Computed values

RPBE//rev-vdW-DF2 predicts that dissociation of adsorbed cyclo[C(CH₃)CH₂CH₂CH₂CH₂] into cyclo[C(CH₃)CH₂CH₂CH₂CH]* and H* on Hf/N-terminated HfN(100) (remark: not checked against measurements) has a reaction energy at infinite separation of the adsorbed species of 0.16 eV.

DFT (PBEsol) gives rock salt Zn0.67Mg0.33O with Sc on 8.33% of the cation sites and compensating vacancies on 4.17% of the cation sites (stress-free, one quasi-random Zn26Mg16Sc4O48 cell) (remark: the same calculation in r2SCAN+rVV10 missed its lab check) an energy above the wurtzite phase of -14.3 meV per formula unit.